α-cristobalite SiO2(101) with 4.9 single silanols per nm², band of the antisymmetric N-C stretch of CH3 bonded to N (mixed with the rock of CH3 bonded to N; one mode per cell) at the reacting site before the step O-Hf(C5H5)(NMe2)(OH)* + H2O → O-Hf(C5H5)(OH)2* + HNMe2 (earlier: HfCp(NMe2)3 binds at O-H and loses NMe2 as HNMe2, then H2O replaces the grafted group's NMe2 with OH, releasing HNMe2), 1.6 nm² cell; rev-vdW-DF2 (remark: not checked against measurements); infrared intensity (per cell, field normal to the surface): 0.5 km/mol
clean Ru(0001), band of the antisymmetric deformation of CH3 bonded to In (4 modes per cell) at the reacting site after the step InMe3 → InMe2* + Me*, 1.0 nm² supercell; DFT-PBEsol (remark: not checked against measurements; the product may have lower forms); infrared intensity (per cell, field normal to the surface): 0.2 km/mol
β-Si₃N₄(0001) with surface densities of 6.0 nm⁻² for NH₂ and 6.0 nm⁻² for NH, band of the rock of NH2 bonded to Si (the highest in wavenumber of 3 such; one mode per cell) at the reacting site after the step N-H* + Hf(NEtMe)4 → N-Hf(NEtMe)3* + HNEtMe, 1.5 nm² supercell; DFT-PBEsol (remark: not checked against measurements; the product may have lower forms; rough, from few k-points); infrared intensity (per cell, summed over both in-plane directions): 160 km/mol
hydroxyl-terminated α-Al₂O₃(0001) (15.3 μ-OH/nm²), band of the antisymmetric Al-O stretch of O bonded to two Al and Hf (mixed with the skeletal bend at Hf bonded to Cl and three O; 3 modes per cell) at the reacting site after the step O-H* + (O)2HfCl2* → (O)3HfCl* + HCl (earlier: HfCl4 binds at O-H and loses Cl as HCl, then the grafted group loses Cl as HCl to another O-H), 1.4 nm² supercell; rev-vdW-DF2 (remark: not checked against measurements; the product may have lower forms; less sure, as it couples to atoms that were held); infrared intensity (per cell, field normal to the surface): 8.6 km/mol
amorphous HfO2 with 6.7 OH per nm², band of the antisymmetric Mo-O stretch of O bonded to Hf and Mo (one mode per cell) at the reacting site after the step O-H* + MoO2Cl2 → O-MoO2Cl* + HCl, 1.2 nm² cell; DFT-PBEsol (remark: not checked against measurements; one small patch, and a learned potential made the glass; the product may have lower forms; rough, from few k-points); infrared intensity (per cell, summed over both in-plane directions): 560 km/mol
bare Mo(110), band of the Ga-C stretch of CH3 bonded to Ga (one mode per cell) at the reacting site after the step GaMe3 → GaMe2* + Me*, 1.1 nm² cell; r2SCAN+rVV10 (remark: not checked against measurements; the product may have lower forms); infrared intensity (per cell, field normal to the surface): 5.8 km/mol
AlN(10-10) with 1 ML NH₂ atop surface Al and 1 ML H atop surface N (one per site), band of the antisymmetric N-H stretch of weakly hydrogen-bonded NH2 bonded to Al (4 modes per cell) at the reacting site after the step N-H* + MoO2Cl2 → N-MoO2Cl* + HCl, 0.9 nm² supercell; r2SCAN+rVV10 (remark: not checked against measurements; the product may have lower forms); infrared intensity (per cell, field normal to the surface): 5.6 km/mol
InGaZnO₄ (amorphous, surface OH: 6.9 nm⁻²), band of the Mo-Cl stretch of Cl bonded to Mo (mixed with the In-O stretch of OH bonded to Ga and In; one mode per cell) at the reacting site before the step O-H* + O-MoO2Cl* → (O)2MoO2* + HCl (earlier: MoO2Cl2 binds at O-H and loses Cl as HCl), 1.2 nm² supercell; rev-vdW-DF2 (remark: not checked against measurements; one small patch, and a learned potential made the glass; less sure, as it couples to atoms that were held); infrared intensity (per cell, field normal to the surface): 2.7 km/mol
otherwise H-terminated Si(111), band of the antisymmetric Si-Cl stretch of Cl bonded to Si (one mode per cell) at the reacting site after the step SiHCl3(g) → SiHCl2* + Cl* (at two neighbouring top atoms (bare Si and bare Si)), 1.2 nm² supercell; DFT-PBEsol (remark: not checked against measurements; the product may have lower forms; rough, from few k-points); infrared intensity (per cell, summed over both in-plane directions): 120 km/mol
clean Ir(111), band of the umbrella of CH3 bonded to Al and Ir (one mode per cell) at the reacting site before the step Cl* + AlMe2* → AlMe2Cl (earlier: AlMe2Cl monomer dissociates at its bond to Cl), 1.0 nm² supercell; rev-vdW-DF2 (remark: not checked against measurements); infrared intensity (per cell, field normal to the surface): 0.3 km/mol